{"compound": "Ni₂VGa", "space_group": "I4/mmm", "method": "r²SCAN", "per-atom electron population of the occupied Ga(4p) states": 2.8, "band center ε_4p − EF of occupied Ga states [eV]": -3.94}
{"compound": "Rb₂Cd₅As₄", "space_group": "Cmcm", "method": "r2SCAN+rVV10", "per-atom electron population of the occupied As(4p) states": 4.6, "arsenic 4p band centre (filled states only, valence band top at zero) [eV]": -2.20}
{"compound": "Sr₂In₇", "space_group": "P3̄m1", "method": "r²SCAN", "per-atom electron population of the occupied In(5s) states": 1.2, "band center ε_5s − EF of occupied In states [eV]": -5.35, "per-atom electron population of the occupied In(5p) states": 2.2, "band center ε_5p − EF of occupied In states [eV]": -2.81}
{"compound": "C14H11N2O11Tb", "space_group": "P-1", "method": "r2SCAN+rVV10", "per-atom electron population of the occupied N(2p) states": 3.5, "nitrogen 2p band centre (filled states only, valence band top at zero) [eV]": -3.71, "per-atom electron population of the occupied H(1s) states": 0.5, "hydrogen 1s band centre (filled states only, valence band top at zero) [eV]": -6.12, "per-atom electron population of the occupied Tb(5d) states": 1.2, "terbium 5d band centre (filled states only, valence band top at zero) [eV]": -3.22}
{"compound": "Ca₂Pd₃AuSb₄", "space_group": "P4̄m2", "method": "r²SCAN", "per-atom electron population of the occupied Pd(4d) states": 9.4, "band center ε_4d − EF of occupied Pd states [eV]": -3.40, "per-atom electron population of the occupied Au(5d) states": 9.7, "band center ε_5d − EF of occupied Au states [eV]": -5.09, "per-atom electron population of the occupied Sb(5s) states": 1.7, "band center ε_5s − EF of occupied Sb states [eV]": -9.72}
{"compound": "C₉H₁₂CuN₄O₆", "space_group": "P1̄", "method": "r2SCAN+rVV10", "per-atom electron population of the occupied N(2p) states": 3.4, "nitrogen 2p band centre (filled states only, valence band top at zero) [eV]": -5.54, "per-atom electron population of the occupied H(1s) states": 0.6, "hydrogen 1s band centre (filled states only, valence band top at zero) [eV]": -6.95}
{"compound": "Cs₃Re₂NCl₁₀", "space_group": "I4/mmm", "method": "r2SCAN+rVV10", "per-atom electron population of the occupied Cl(3p) states": 5.5, "chlorine 3p band centre (filled states only, valence band top at zero) [eV]": -2.37}
{"compound": "Li₂Ca₃Cl₈", "space_group": "Cmce", "method": "r2SCAN+rVV10", "per-atom electron population of the occupied Cl(3p) states": 5.8, "chlorine 3p band centre (filled states only, valence band top at zero) [eV]": -1.29}
{"compound": "BaGaIrO₆", "space_group": "P312", "method": "r²SCAN", "per-atom electron population of the occupied Ir(5d) states": 5.8, "iridium 5d band centre (filled states only, valence band top at zero) [eV]": -5.57, "per-atom electron population of the occupied O(2p) states": 4.9, "oxygen 2p band centre (filled states only, valence band top at zero) [eV]": -2.91}
{"compound": "Ba₂Sr₆Cu₃Co₅O₂₄", "space_group": "P2", "method": "r2SCAN+U", "per-atom electron population of the occupied O(2p) states": 5.0, "band center ε_2p − EF of occupied O states [eV]": -2.31}
{"compound": "Cs₇Fe₄Te₈", "space_group": "Cc", "method": "r2SCAN+rVV10", "per-atom electron population of the occupied Cs(5p) states": 6.0, "cesium 5p band centre (filled states only, valence band top at zero) [eV]": -8.79, "per-atom electron population of the occupied Fe(3d) states": 6.5, "iron 3d band centre (filled states only, valence band top at zero) [eV]": -3.07, "per-atom electron population of the occupied Te(5s) states": 1.8, "tellurium 5s band centre (filled states only, valence band top at zero) [eV]": -10.44}
{"compound": "PrRe2", "space_group": "P63/mmc", "method": "r²SCAN", "per-atom electron population of the occupied Pr(5d) states": 2.4, "band center ε_5d − EF of occupied Pr states [eV]": -2.41, "per-atom electron population of the occupied Re(5d) states": 5.9, "band center ε_5d − EF of occupied Re states [eV]": -2.55}
{"compound": "Rb₂TaI₂Br₄", "space_group": "Fmmm", "method": "r2SCAN+rVV10", "per-atom electron population of the occupied Rb(4p) states": 6.0, "rubidium 4p band centre (filled states only, valence band top at zero) [eV]": -11.42, "per-atom electron population of the occupied Ta(5d) states": 3.6, "per-atom electron population of the occupied I(5p) states": 5.4, "iodine 5p band centre (filled states only, valence band top at zero) [eV]": -2.81, "per-atom electron population of the occupied Br(4p) states": 5.4}
{"compound": "tin monosulfide", "space_group": "P4/nmm", "method": "r2SCAN+rVV10", "per-atom electron population of the occupied Sn(5s) states": 1.8, "tin 5s band centre (filled states only, valence band top at zero) [eV]": -5.55, "per-atom electron population of the occupied Sn(5p) states": 1.7, "per-atom electron population of the occupied S(3p) states": 4.6, "sulfur 3p band centre (filled states only, valence band top at zero) [eV]": -3.10}
{"compound": "InSbSeS₂", "space_group": "P2₁/m", "method": "r2SCAN+rVV10", "per-atom electron population of the occupied Se(4p) states": 4.5, "selenium 4p band centre (filled states only, valence band top at zero) [eV]": -1.79, "per-atom electron population of the occupied S(3p) states": 4.6, "sulfur 3p band centre (filled states only, valence band top at zero) [eV]": -2.82}
{"compound": "Na₂PH", "space_group": "Cmcm", "method": "r²SCAN", "per-atom electron population of the occupied P(3p) states": 4.5, "phosphorus 3p band centre (filled states only, valence band top at zero) [eV]": -1.42, "per-atom electron population of the occupied H(1s) states": 1.0, "hydrogen 1s band centre (filled states only, valence band top at zero) [eV]": -7.07}